Calculated properties

Task: estimate the PET-OMAD-S (machine-learned potential) result for Si3Ge2Sn (P3m1) (remark: without LO-TO splitting).
Answer: highest Γ-point phonon frequency 451 1/cm

Task: estimate the PBE result for PdTiSi2 (Pmn21) (remark: without LO-TO splitting).
Answer: highest Γ-point phonon frequency 376 1/cm

Q: What does MACE-MPA-0+D3(BJ) (machine-learned potential) give for NbYO4 (P2/c) (remark: without LO-TO splitting)?
A: The highest Γ-point phonon frequency is 765 1/cm.
In experiments on NbYO4 (M fergusonite (monoclinic), C2/c), the highest zone-centre phonon is 815 cm⁻¹ (powder, Raman-active modes only, Raman spectroscopy).

Task: estimate the SevenNet-0 (machine-learned potential) result for NiPdGeSi (Pmm2) (remark: without LO-TO splitting).
Answer: highest Γ-point phonon frequency 278 1/cm

Task: estimate the MACE-MPA-0 (machine-learned potential) result for InBP2 (P3m1) (remark: without LO-TO splitting).
Answer: highest Γ-point phonon frequency 585 1/cm

Task: estimate the PET-OMat-S (machine-learned potential) result for CoOsSb4 (P2/m) (remark: without LO-TO splitting).
Answer: highest Γ-point phonon frequency 254 1/cm

Task: estimate the SevenNet-0 (machine-learned potential) result for PdCoSi2 (P21) (remark: without LO-TO splitting).
Answer: highest Γ-point phonon frequency 358 1/cm

Task: estimate the PET-MAD-S 1.6 (machine-learned potential) result for AlGa2P2As (Cm) (remark: without LO-TO splitting).
Answer: highest Γ-point phonon frequency 424 1/cm

Task: estimate the SevenNet-l3i5 (machine-learned potential) result for W2MoSi6 (C222) (remark: without LO-TO splitting).
Answer: highest Γ-point phonon frequency 350 1/cm

Task: estimate the MACE-MPA-0 (machine-learned potential) result for InCd3 (R-3m) (remark: doubtful: it relaxed to a cell whose proportions differ from the given one's by over 8%; without LO-TO splitting).
Answer: highest Γ-point phonon frequency 108 1/cm

Task: estimate the PET-MAD-S 1.6 (machine-learned potential) result for Cd2HgS2Se (Cm) (remark: without LO-TO splitting).
Answer: highest Γ-point phonon frequency 279 1/cm

Task: estimate the PET-OMat-S (machine-learned potential) result for Al4MoTi (P2/m) (remark: without LO-TO splitting).
Answer: highest Γ-point phonon frequency 363 1/cm

Task: estimate the PBE+D3(BJ) result for GaInSSe (R3m) (remark: without LO-TO splitting).
Answer: highest Γ-point phonon frequency 301 1/cm

Q: What does PBE give for InSc5N6 (C2/m) (remark: without LO-TO splitting)?
A: The highest Γ-point phonon frequency is 606 1/cm.

Task: estimate the PET-OMAD-S (machine-learned potential) result for W2GeSi3 (Amm2) (remark: without LO-TO splitting).
Answer: highest Γ-point phonon frequency 403 1/cm

Q: What does PBEsol give for MgZnSe2 (P3m1) (remark: without LO-TO splitting)?
A: The highest Γ-point phonon frequency is 292 1/cm.